crystal  space group  method  remark  highest zone-center phonon frequency [cm-1]
Li2BiNbO6  R3  MACE-MPA-0 (machine-learned potential)  without LO-TO splitting  712